Relaxed structures from a DFT study of In on Si's site at the Si core of the 90° Shockley partial in SiC (F-43m)

They can include metastable forms and reference structures, such as a clean host or a free molecule. Learned potentials proposed many of the starting structures, and made any amorphous part.

The defect in the dipole's cell (C288InSi287, charge +2, net moment 1 μB), relaxed in r2SCAN:
576
Lattice="15.0888 -15.1411 0.0158 16.9147 15.1411 -0.0209 0 0 12.3218" pbc="T T T"
Si 17.459 -12.281 0.011
C 12.056 -10.42 0.012
C 17.397 -10.396 0.009
Si 13.836 -9.783 0.011
C 8.443 -7.891 0.019
C 13.823 -7.886 0.008
Si 10.24 -7.256 0.008
Si 15.607 -7.257 0.006
C 15.643 -5.364 0.004
C 20.926 -5.372 0.005
Si 22.7 -4.778 0.021
Si 6.601 -4.716 0.014
Si 12.087 -4.732 0.003
Si 17.431 -4.734 0.002
C 22.753 -2.896 0.022
C 27.849 -2.915 0.006
C 6.533 -2.823 0.008
C 12.183 -2.828 0.001
Si 2.885 -2.2 0.01
Si 14.027 -2.21 0.001
C 2.636 -0.309 0.026
C 14.268 -0.315 0.002
Si 0.817 0.322 0.001
C 16.265 2.212 -0.005
C 27.27 2.154 0.005
Si 29.046 2.824 -0.006
Si 12.817 2.903 -0.006
C 18.148 4.733 -0.001
C 23.547 4.678 0.029
C 12.848 4.757 0.001
Si 25.351 5.321 0.005
Si 14.625 5.378 -0.001
Si 19.949 5.352 0.004
C 9.34 7.253 -0.004
C 14.631 7.252 0.004
C 19.965 7.25 0.002
Si 11.105 7.862 0.018
Si 16.4 7.887 -0.002
Si 21.755 7.878 0.007
C 11.083 9.72 0.046
C 16.366 9.774 -0.005
C 21.732 9.782 -0.003
Si 12.83 10.359 0.004
Si 18.131 10.407 -0.008
C 18.041 12.298 -0.015
Si 14.475 12.907 -0.018
Si 23.544 2.752 0.064
Si 24.525 -2.32 0.169
C 25.059 -0.499 0.605
C 26.593 -0.493 1.315
In 8.521 0.438 1.418
C 13.058 -12.938 1.546
Si 14.816 -12.297 1.55
C 14.74 -10.408 1.549
C 20.034 -10.363 1.533
Si 16.505 -9.77 1.548
C 11.131 -7.896 1.55
C 16.491 -7.884 1.545
C 21.773 -7.866 1.54
Si 12.929 -7.263 1.549
Si 23.545 -7.28 1.55
Si 18.26 -7.247 1.544
C 12.964 -5.357 1.548
C 18.291 -5.366 1.542
Si 9.359 -4.686 1.52
Si 14.771 -4.737 1.545
Si 20.066 -4.747 1.544
C 20.147 -2.864 1.537
C 14.872 -2.839 1.544
C 9.389 -2.744 1.468
Si 11.286 -2.192 1.518
Si 16.694 -2.208 1.536
C 22.169 -0.38 1.486
C 11.593 -0.288 1.546
C 16.926 -0.319 1.521
Si 18.76 0.313 1.495
Si 30.179 0.31 1.51
Si 13.475 0.353 1.541
C 3.27 2.231 1.533
C 13.62 2.226 1.536
C 18.953 2.2 1.525
C 8.422 2.522 1.507
Si 20.794 2.803 1.531
Si 4.986 2.912 1.517
Si 15.421 2.857 1.536
C 15.486 4.737 1.539
C 20.842 4.707 1.542
C 26.244 4.66 1.54
C 10.229 4.813 1.537
Si 6.693 5.425 1.513
Si 11.989 5.398 1.547
Si 17.273 5.37 1.538
C 17.289 7.259 1.54
Si 13.75 7.88 1.546
Si 19.072 7.889 1.54
C 13.718 9.753 1.547
C 19.045 9.787 1.536
Si 15.467 10.397 1.536
Si 20.825 10.424 1.536
C 15.378 12.282 1.523
Si 17.117 12.929 1.523
C 16.902 14.82 1.517
Si 11.131 -9.814 1.553
Si 7.543 -7.248 1.562
C 23.542 -5.437 1.558
C 7.548 -5.313 1.552
Si 25.293 -4.832 1.624
C 3.84 -2.813 1.557
Si 21.924 -2.268 1.551
Si 26.968 -2.328 1.554
Si 5.629 -2.164 1.569
C 5.387 -0.26 1.589
Si 3.49 0.351 1.553
Si 26.27 2.721 1.551
Si 10.182 2.974 1.553
Si 22.653 5.321 1.567
C 22.665 7.245 1.55
C 11.992 7.252 1.555
C 25.265 -2.991 1.714
C 24.383 2.105 1.656
Si 23.92 0.232 1.867
C 29.285 -0.338 3.009
Si 21.34 0.27 3.016
Si 27.405 0.263 2.962
C 15.722 -12.927 3.088
Si 17.466 -12.282 3.091
C 12.052 -10.428 3.089
C 17.397 -10.401 3.087
Si 13.834 -9.787 3.087
Si 19.148 -9.753 3.083
C 8.441 -7.895 3.099
C 13.823 -7.891 3.086
C 19.132 -7.884 3.083
Si 15.607 -7.259 3.085
Si 20.892 -7.26 3.083
Si 10.236 -7.249 3.088
C 15.644 -5.367 3.082
C 20.902 -5.407 3.084
C 10.254 -5.319 3.08
Si 22.669 -4.838 3.091
Si 6.653 -4.663 3.1
Si 12.074 -4.717 3.085
Si 17.431 -4.735 3.081
C 22.675 -3.015 3.087
C 27.853 -2.901 3.101
C 12.146 -2.804 3.084
C 17.531 -2.847 3.076
C 6.657 -2.687 3.106
Si 2.878 -2.202 3.089
Si 8.605 -2.176 3.096
Si 14.01 -2.205 3.081
Si 19.325 -2.221 3.074
C 2.653 -0.307 3.083
C 14.25 -0.312 3.086
C 19.541 -0.333 3.052
Si 0.832 0.324 3.068
Si 16.094 0.328 3.068
Si 10.861 0.358 3.149
C 11.003 2.239 3.075
C 16.271 2.212 3.071
C 21.654 2.156 3.094
C 27.246 2.16 3.064
C 5.828 2.358 3.078
Si 18.083 2.843 3.069
Si 29.035 2.814 3.06
Si 12.781 2.867 3.084
Si 7.563 3.017 3.053
C 12.842 4.739 3.083
C 18.153 4.734 3.075
C 23.544 4.676 3.129
C 7.566 4.851 3.072
Si 25.352 5.317 3.087
Si 9.339 5.421 3.077
Si 14.618 5.369 3.082
Si 19.955 5.355 3.081
C 14.629 7.247 3.084
C 9.339 7.266 3.082
C 19.975 7.261 3.08
Si 11.109 7.858 3.101
Si 16.398 7.885 3.08
Si 21.77 7.895 3.086
C 11.093 9.706 3.128
C 16.364 9.771 3.076
C 21.764 9.822 3.078
Si 12.83 10.363 3.093
Si 18.128 10.406 3.074
C 18.037 12.297 3.064
Si 14.47 12.917 3.055
C 9.178 -0.401 3.231
Si 6.013 0.518 3.203
Si 23.533 2.753 3.185
Si 24.357 -2.344 3.266
C 23.843 -0.512 3.73
C 22.303 -0.499 4.402
Si 8.135 0.514 4.383
C 26.736 -0.381 4.546
C 13.042 -12.942 4.621
Si 14.809 -12.302 4.626
C 14.736 -10.412 4.628
C 20.027 -10.355 4.636
Si 11.15 -9.792 4.63
Si 16.501 -9.773 4.627
C 11.141 -7.884 4.626
C 16.488 -7.887 4.625
C 21.772 -7.857 4.631
Si 7.542 -7.252 4.641
Si 12.934 -7.258 4.624
Si 18.256 -7.25 4.622
Si 23.544 -7.27 4.639
C 12.969 -5.356 4.619
C 18.285 -5.372 4.622
C 23.544 -5.42 4.644
C 7.549 -5.321 4.64
Si 20.059 -4.759 4.622
Si 9.368 -4.711 4.648
Si 14.773 -4.735 4.62
C 20.133 -2.887 4.618
C 3.818 -2.831 4.626
C 14.876 -2.84 4.615
Si 21.906 -2.325 4.609
Si 26.962 -2.271 4.631
Si 5.588 -2.166 4.634
Si 16.694 -2.206 4.614
C 16.92 -0.318 4.607
Si 3.431 0.346 4.642
Si 13.458 0.344 4.649
Si 18.737 0.318 4.595
Si 30.157 0.307 4.568
C 3.258 2.232 4.623
C 13.632 2.223 4.619
C 18.94 2.205 4.612
C 8.428 2.332 4.576
Si 20.773 2.818 4.618
Si 26.341 2.801 4.637
Si 4.973 2.924 4.628
Si 10.184 2.924 4.607
Si 15.424 2.854 4.615
C 15.49 4.736 4.619
C 20.835 4.717 4.626
C 26.28 4.704 4.622
C 10.21 4.778 4.611
Si 22.645 5.332 4.649
Si 6.687 5.434 4.611
Si 11.981 5.382 4.626
Si 17.275 5.368 4.618
C 11.986 7.241 4.637
C 17.289 7.256 4.619
C 22.662 7.25 4.632
Si 13.749 7.873 4.626
Si 19.071 7.885 4.62
C 13.719 9.744 4.626
C 19.041 9.78 4.614
Si 15.465 10.398 4.615
Si 20.818 10.415 4.616
C 15.376 12.286 4.601
Si 17.116 12.93 4.601
C 16.9 14.822 4.579
Si 25.302 -4.82 4.683
C 25.279 -2.971 4.739
C 9.411 -2.8 4.67
Si 11.295 -2.177 4.657
C 5.212 -0.287 4.679
C 11.624 -0.28 4.701
C 24.557 2.139 4.74
Si 24.99 0.258 4.953
Si 21.512 0.261 6.044
Si 8.327 -2.176 6.129
Si 19.335 -2.217 6.149
C 7.82 -0.299 6.059
C 19.626 -0.335 6.096
C 29.367 -0.341 6.124
Si 16.1 0.325 6.148
Si 27.57 0.261 6.08
C 21.686 2.157 6.135
Si 7.575 2.957 6.121
C 7.572 4.804 6.139
C 18.037 12.298 6.146
Si 14.474 12.907 6.142
C 15.711 -12.928 6.169
Si 17.453 -12.28 6.173
C 12.056 -10.422 6.171
C 17.393 -10.395 6.169
Si 13.836 -9.784 6.17
Si 19.14 -9.732 6.165
C 8.444 -7.894 6.181
C 13.824 -7.888 6.166
C 19.134 -7.862 6.165
Si 10.245 -7.265 6.172
Si 15.606 -7.257 6.165
Si 20.9 -7.236 6.166
C 10.279 -5.357 6.166
C 15.643 -5.364 6.162
C 20.924 -5.368 6.168
Si 22.699 -4.778 6.183
Si 6.602 -4.713 6.177
Si 12.092 -4.734 6.164
Si 17.431 -4.733 6.161
C 22.753 -2.895 6.183
C 27.849 -2.916 6.167
C 6.529 -2.813 6.176
C 12.197 -2.835 6.162
C 17.533 -2.842 6.155
Si 2.88 -2.201 6.173
Si 14.035 -2.207 6.16
C 2.631 -0.31 6.183
C 14.3 -0.318 6.159
Si 0.813 0.323 6.159
Si 6.03 0.378 6.208
C 16.274 2.212 6.155
C 27.27 2.153 6.165
C 5.869 2.264 6.155
C 11.058 2.344 6.155
Si 18.08 2.845 6.152
Si 23.544 2.752 6.225
Si 29.046 2.823 6.154
Si 12.825 2.906 6.157
C 18.15 4.734 6.159
C 23.547 4.677 6.19
C 12.861 4.766 6.164
Si 25.352 5.319 6.167
Si 9.338 5.402 6.151
Si 14.629 5.383 6.161
Si 19.95 5.353 6.164
C 9.338 7.25 6.159
C 14.635 7.256 6.165
C 19.966 7.251 6.163
Si 11.103 7.86 6.179
Si 16.402 7.889 6.16
Si 21.756 7.879 6.169
C 11.082 9.719 6.207
C 16.366 9.775 6.156
C 21.733 9.784 6.16
Si 12.829 10.358 6.165
Si 18.13 10.407 6.154
Si 24.524 -2.321 6.33
Si 10.955 0.508 6.255
C 25.059 -0.499 6.766
Si 8.772 0.522 7.388
C 26.593 -0.494 7.476
C 9.416 -2.753 7.627
C 22.168 -0.379 7.647
C 8.443 2.326 7.643
C 13.055 -12.939 7.707
Si 14.814 -12.297 7.711
C 14.738 -10.408 7.71
C 20.025 -10.357 7.693
Si 11.133 -9.818 7.715
Si 16.502 -9.769 7.709
C 11.134 -7.904 7.712
C 16.489 -7.883 7.706
C 21.771 -7.869 7.7
Si 12.931 -7.267 7.709
Si 23.542 -7.282 7.711
Si 7.545 -7.247 7.722
Si 18.257 -7.245 7.705
C 12.97 -5.363 7.707
C 18.289 -5.363 7.703
C 23.541 -5.439 7.719
C 7.553 -5.309 7.712
Si 9.371 -4.69 7.678
Si 14.774 -4.738 7.705
Si 20.063 -4.743 7.705
C 20.145 -2.861 7.698
C 3.828 -2.818 7.719
C 14.88 -2.841 7.703
Si 21.923 -2.267 7.712
Si 26.968 -2.329 7.715
Si 5.607 -2.155 7.733
Si 11.329 -2.176 7.68
Si 16.699 -2.206 7.696
C 11.732 -0.302 7.724
C 16.939 -0.318 7.68
Si 3.464 0.347 7.724
Si 13.504 0.338 7.697
Si 18.765 0.314 7.655
Si 30.177 0.31 7.67
C 3.256 2.231 7.695
C 13.641 2.222 7.696
C 18.956 2.201 7.686
Si 26.27 2.72 7.713
Si 20.795 2.804 7.692
Si 4.968 2.921 7.681
Si 15.428 2.856 7.696
Si 10.196 2.959 7.69
C 15.491 4.738 7.7
C 20.844 4.708 7.703
C 26.244 4.658 7.701
C 10.215 4.799 7.7
Si 22.654 5.322 7.728
Si 6.686 5.421 7.673
Si 11.987 5.389 7.704
Si 17.275 5.37 7.699
C 11.987 7.246 7.716
C 22.667 7.246 7.711
C 17.29 7.259 7.701
Si 13.748 7.877 7.706
Si 19.071 7.889 7.701
C 13.715 9.751 7.708
C 19.043 9.785 7.697
Si 15.465 10.396 7.697
Si 20.821 10.423 7.698
C 15.376 12.28 7.684
Si 17.113 12.928 7.684
C 16.898 14.82 7.676
Si 25.292 -4.833 7.785
C 5.314 -0.264 7.772
C 24.383 2.105 7.817
C 25.264 -2.992 7.875
Si 23.92 0.232 8.028
C 9.128 -0.287 9.054
Si 27.405 0.262 9.123
C 17.393 -10.4 9.249
Si 19.142 -9.75 9.244
C 13.824 -7.892 9.249
C 19.128 -7.881 9.244
Si 10.239 -7.253 9.246
Si 15.607 -7.259 9.247
Si 20.889 -7.258 9.24
C 15.644 -5.367 9.245
C 20.9 -5.405 9.244
C 10.263 -5.325 9.234
Si 12.084 -4.725 9.243
Si 17.431 -4.734 9.243
C 22.675 -3.014 9.248
C 12.168 -2.817 9.244
C 17.532 -2.845 9.239
Si 14.027 -2.206 9.241
Si 19.325 -2.219 9.237
Si 8.604 -2.126 9.193
C 2.627 -0.309 9.249
C 14.295 -0.316 9.246
C 19.542 -0.332 9.216
C 29.285 -0.338 9.171
Si 0.822 0.323 9.232
Si 16.115 0.327 9.232
Si 21.34 0.271 9.178
Si 10.878 0.358 9.224
C 11.014 2.239 9.219
C 16.278 2.212 9.234
C 27.246 2.159 9.225
C 5.814 2.362 9.225
Si 18.088 2.844 9.231
Si 29.034 2.813 9.222
Si 12.789 2.866 9.229
Si 7.56 2.975 9.186
C 12.843 4.738 9.241
C 18.155 4.735 9.237
C 7.572 4.819 9.205
Si 25.352 5.317 9.248
Si 9.335 5.413 9.234
Si 14.618 5.369 9.239
Si 19.956 5.357 9.242
C 14.628 7.246 9.244
C 9.336 7.26 9.243
C 19.976 7.262 9.241
Si 16.397 7.884 9.24
Si 21.772 7.898 9.247
C 16.362 9.77 9.237
C 21.766 9.825 9.238
Si 18.126 10.404 9.235
C 18.031 12.294 9.226
Si 14.469 12.916 9.216
C 15.716 -12.928 9.251
Si 17.459 -12.281 9.254
C 12.053 -10.43 9.252
Si 13.834 -9.788 9.25
C 8.443 -7.895 9.259
Si 22.668 -4.838 9.251
Si 6.655 -4.653 9.256
C 27.852 -2.903 9.262
C 6.657 -2.673 9.253
Si 2.869 -2.203 9.251
Si 6.003 0.515 9.338
C 21.655 2.157 9.256
Si 23.533 2.753 9.346
C 23.545 4.677 9.29
Si 11.106 7.854 9.261
C 11.092 9.703 9.289
Si 12.828 10.361 9.254
Si 24.357 -2.345 9.427
C 23.844 -0.512 9.891
Si 8.124 0.531 10.349
C 22.303 -0.499 10.564
C 26.737 -0.381 10.708
Si 30.156 0.307 10.732
C 8.422 2.334 10.71
Si 10.167 2.917 10.735
C 16.896 14.822 10.746
C 13.042 -12.942 10.784
Si 14.808 -12.302 10.79
C 14.736 -10.412 10.791
C 20.027 -10.355 10.791
Si 11.15 -9.791 10.793
Si 16.501 -9.773 10.79
C 11.141 -7.882 10.788
C 16.488 -7.887 10.788
C 21.772 -7.86 10.779
Si 12.935 -7.258 10.788
Si 18.256 -7.251 10.785
Si 23.544 -7.271 10.798
Si 7.544 -7.247 10.799
C 12.97 -5.357 10.784
C 18.285 -5.372 10.784
C 23.544 -5.421 10.804
C 7.553 -5.312 10.796
Si 20.059 -4.759 10.783
Si 25.302 -4.82 10.843
Si 9.372 -4.696 10.782
Si 14.774 -4.736 10.784
C 20.133 -2.887 10.78
C 3.819 -2.832 10.784
C 9.424 -2.77 10.772
C 14.878 -2.841 10.782
Si 21.907 -2.325 10.771
Si 26.962 -2.271 10.792
Si 5.589 -2.159 10.787
Si 11.301 -2.198 10.796
Si 16.696 -2.206 10.779
C 5.188 -0.284 10.815
C 11.61 -0.299 10.794
C 16.924 -0.318 10.778
Si 3.424 0.342 10.798
Si 13.488 0.346 10.777
Si 18.74 0.318 10.761
C 3.257 2.232 10.782
C 13.626 2.223 10.777
C 18.942 2.206 10.776
Si 20.774 2.819 10.78
Si 26.341 2.801 10.798
Si 4.973 2.923 10.779
Si 15.426 2.855 10.773
C 15.488 4.736 10.779
C 20.836 4.718 10.787
C 26.28 4.705 10.784
C 10.21 4.771 10.769
Si 22.647 5.334 10.81
Si 6.688 5.429 10.753
Si 11.977 5.379 10.78
Si 17.275 5.368 10.778
C 11.985 7.238 10.798
C 17.288 7.255 10.779
C 22.664 7.253 10.792
Si 13.747 7.871 10.785
Si 19.07 7.884 10.78
C 13.718 9.742 10.788
C 19.04 9.779 10.774
Si 15.464 10.396 10.776
Si 20.818 10.416 10.775
C 15.374 12.285 10.763
Si 17.114 12.929 10.763
C 25.279 -2.971 10.899
C 24.558 2.139 10.902
Si 24.99 0.258 11.114
C 7.875 -0.381 11.932
Si 8.331 -2.189 12.224
Si 21.513 0.261 12.207
Si 27.57 0.261 12.242
C 15.715 -12.928 12.331
Si 19.146 -9.736 12.326
C 19.137 -7.865 12.326
Si 20.903 -7.241 12.323
C 10.27 -5.339 12.32
C 17.534 -2.843 12.32
Si 19.336 -2.218 12.312
C 19.627 -0.336 12.261
C 29.367 -0.341 12.287
Si 16.092 0.326 12.313
Si 6.06 0.375 12.288
Si 11.109 0.513 12.317
C 21.686 2.157 12.297
C 5.881 2.262 12.301
C 11.01 2.31 12.311
Si 18.078 2.845 12.314
Si 7.578 2.985 12.268
C 7.568 4.829 12.279
Si 9.339 5.405 12.309
